NbW2AlN4 (space group P3m1), (11-20) surface, 7.5 Å film
functional: HSE06 hybrid DFT
remark: doubtful: it includes the strain energy of another functional's geometry
surface energy: 1.3 J/m2

V$_{5}$Ru$_{6}$Zn (space group Cmmm, orthorhombic), (0 1 0)-oriented surface, thickness t = 12.6 Å
functional: HSE06 hybrid DFT
calculated band gap: 0.0 eV

Zn$_{3}$V$_{2}$O$_{8}$ (space group Cmce, orthorhombic), Re-for-vanadium substitution, on 1 of 4 sublattice sites
functional: DD-PBE0
calculated gap between filled and empty levels: 2.380 eV
net spin moment of the cell: 2 μB
largest spin moment on one atom: 1.477 μB

Sc$_{4}$NS (space group C2/m, monoclinic), (0 1 0)-oriented surface, thickness t = 10.0 Å
functional: r2SCAN meta-GGA
work function: 3.1 eV